Task: estimate the DFT-r2SCAN result for half-Heusler TiIrAs (F-43m).
Answer: 1D u_rms(Ti) at 298 K 0.062 Å, 1D u_rms(Ir) at 298 K 0.060 Å and 1D u_rms(As) at 298 K 0.064 Å

Task: estimate the DFT-r2SCAN result for tritin tetroxide (P42/mbc).
Answer: 1D u_rms(Sn) at 298 K 0.100 Å and 1D u_rms(O) at 298 K 0.109 Å

Task: estimate the DFT-r2SCAN result for LaPdSbO6 (P312).
Answer: 1D u_rms(La) at 298 K 0.077 Å, 1D u_rms(Pd) at 298 K 0.061 Å, 1D u_rms(Sb) at 298 K 0.063 Å and 1D u_rms(O) at 298 K 0.087 Å

Q: What does DFT-r2SCAN give for chopinite trimagnesium phosphate?
A: The 1D u_rms(Mg) at 298 K is 0.077 Å, the 1D u_rms(P) at 298 K is 0.063 Å and the 1D u_rms(O) at 298 K is 0.080 Å.

Q: What does r²SCAN+U give for Ag4Ni3Sb2O10 (C2/m)?
A: The 1D u_rms(Ag) at 298 K is 0.110 Å, the 1D u_rms(Ni) at 298 K is 0.079 Å, the 1D u_rms(Sb) at 298 K is 0.072 Å and the 1D u_rms(O) at 298 K is 0.085 Å.

Task: estimate the r²SCAN+U result for Mg2NiF6 (P42/mnm).
Answer: 1D u_rms(Mg) at 298 K 0.076 Å, 1D u_rms(Ni) at 298 K 0.071 Å and 1D u_rms(F) at 298 K 0.093 Å

Task: estimate the DFT-r2SCAN result for Ga2Se2S (Cc).
Answer: 1D u_rms(Ga) at 298 K 0.107 Å, 1D u_rms(Se) at 298 K 0.116 Å and 1D u_rms(S) at 298 K 0.105 Å

Q: What does DFT-r2SCAN give for La3Gd5O12 (I212121)?
A: The 1D u_rms(La) at 298 K is 0.072 Å, the 1D u_rms(Gd) at 298 K is 0.066 Å and the 1D u_rms(O) at 298 K is 0.083 Å.